Simulation summary

- Mg3ZnAl (110) (space group C2/m), 16.7 Å slab: r2SCAN+D3(BJ) surface energy γ 0.93 J m-2
- ZrRhAs (010) (space group Pnma), 5.9 Å slab: HSE computed VBM–CBM gap 0.00 eV
- CdHgTe2 (space group P3m1): HSE computed largest eigenvalue gap in the neighborhood of the Fermi level 0.575 eV, computed energy gap between occupied and unoccupied states 0.575 eV
- MgCd2HgTe4 (space group P3m1), (11-20) surface, 4.6 Å film: r²SCAN surface energy γ 0.21 J m-2
- ScIn4N5 (space group Cm), tin dopant on an indium site (site 4 of 4), 1 out of 12: SCAN+rVV10 (remark: doubtful: it includes the strain energy of another functional's geometry) energy of substitution 0.48 eV
- YB6 (space group Pm-3m), lead dopant on an yttrium site, 1 out of 8: r²SCAN energy of substitution 4.31 eV
- Li3CeBi2 (10-10) (space group P-3m1), 12.1 Å slab: HSEsol ionisation energy 3.92 eV
- Sc3As2Te (space group P63/mmc), selenium dopant on a tellurium site, 1 out of 8: DFT-LDA DOS near EF (about ±0.4 eV) 0.309 states/eV per atom
- HfTa2SnSe8 (space group P2/m), neutral vacancy on the tantalum sublattice, 36-atom simulation cell: r2SCAN+D3(BJ) DOS near EF (about ±0.4 eV) 0.189 states/eV per atom
- Ag2Al2S3Te (space group C2), selenium dopant on a sulfur site (site 2 of 2), x_Se = 8.33%: HSE computed largest eigenvalue gap in the neighborhood of the Fermi level 2.544 eV, computed energy gap between occupied and unoccupied states 2.544 eV
- Rb4SSe (101) (space group P4/mmm), 18.0 Å slab: r²SCAN surface energy γ 0.17 J m-2
- NaCa3Bi2H (100) (space group Immm), 11.5 Å slab: GGA-PBEsol surface energy γ 0.89 J m-2
- Ga2Al5P4As3 (space group R3m), neutral vacancy on the aluminum sublattice (site 1 of 5), 42-atom cell, chemical potentials of the pure elements: r²SCAN defect formation energy 5.41 eV
- VSn2, (0001) film, approximately 7 Å thick, with Pb on the outermost Sn sites: HSE (remark: doubtful) DOS near EF (about ±0.2 eV) 0.369 states/eV per atom, spin polarization P close to the Fermi level -40.66 %
- PdIn2 (space group I4/mcm), (100) surface, 6.5 Å film: r2SCAN+D3(BJ) surface energy γ 1.10 J m-2
- HfZrN2 (space group Pmmn): GGA-PBEsol ΘD (elastic) 573.5 K
- ReGa3 (100) (space group P42/mnm), 16.2 Å slab: GGA-PBEsol nearest-neighbor distance averaged over all atoms 2.490 angstrom, extent of the slab's atomic coordinates along the surface normal 15.03 angstrom, minimum distance between any two atoms 2.332 angstrom
- Sc3Mn2PdGe3 (010) (space group Amm2), 22.5 Å slab: GGA-PBEsol (remark: not the ground state) surface energy γ 2.07 J m-2
- Au4AgCu2 (space group Pbam): r²SCAN a 5.357 angstrom, lattice constant b 10.34 angstrom, c-axis length 4.196 angstrom
- CaIrSn (100) (space group P4/nmm), 4.4 Å slab: WC (remark: doubtful: it includes the strain energy of another functional's geometry) surface energy γ 1.00 J m-2
- Cs3KCl4 (space group Cmmm), neutral vacancy on the potassium sublattice, 32-atom cell, chemical potentials of the pure elements: r²SCAN defect formation energy 5.60 eV
- TiCr2Mn (space group F-43m), neutral manganese on the chromium site (next to 4 Cr and 4 Mn), 32-atom simulation cell: AM05 DOS near EF (about ±0.4 eV) 0.718 states/eV per atom
- K2AgCuF6 (space group I4/mmm), neutral vacancy on the fluorine sublattice, 30-atom simulation cell: HISS DOS near EF (about ±0.4 eV) 0.217 states/eV per atom
- GaAl2P2Sb (space group I-4m2), zinc dopant on an aluminum site, 1 out of 10: r²SCAN (remark: doubtful) net spin magnetization integrated over the cell 0.481 μ_B, largest on-site spin moment 0.069 μ_B
- La2Cl5At (space group Pm), neutral vacancy on the chlorine sublattice (site 5 of 5), 32-atom simulation cell: GGA-PBEsol computed largest eigenvalue gap in the neighborhood of the Fermi level 2.735 eV, computed energy gap between occupied and unoccupied states 0.136 eV
- Cu4Cd2Si2Te3S5 (space group Pm): HSE12s computed VBM–CBM gap 1.20 eV
- Ge7SSe3Te3 (space group Cm), antimony dopant on a germanium site (site 2 of 7), 1 out of 28: r²SCAN a 7.755 angstrom, lattice constant b 4.047 angstrom, c-axis length 23.12 angstrom, average distance from the dopant site to its 6 nearest neighbors 3.068 angstrom, relative variation of the volume per atom 0.897 %
- BaCaZn (010) (space group C2/m), 8.8 Å slab: HSE E_vac − EF 2.48 eV
- In3Ga2P4Sb (space group Cm): MS0 computed VBM–CBM gap 0.00 eV
- CuAuO2 (10-10) (space group P63/mmc), 5.2 Å slab: HSE DOS near EF (about ±0.2 eV) 0.166 states/eV per atom, spin polarization P close to the Fermi level 34.23 %, largest on-site spin moment 0.473 μ_B
- Ba3CaLa2Nb2O12 (space group Pm): SevenNet-0+D3(BJ) (machine-learned potential) heat of formation -3.07 eV per atom
- ZnSi3O7 (space group Cc), neutral silicon on the zinc site, 44-atom simulation cell: DD-r2SCANH computed largest eigenvalue gap in the neighborhood of the Fermi level 6.395 eV, computed energy gap between occupied and unoccupied states 6.395 eV